Calculated properties

When ordered P2Se0.5S0.5 (space group No. 2) is calculated with r2SCAN+D3(BJ), the atomic volume is 20.3 Å^3/atom.
We ran HSE06 on CaZrGa (space group P4/nmm) and found that its atomic volume is 26.2 Å^3/atom.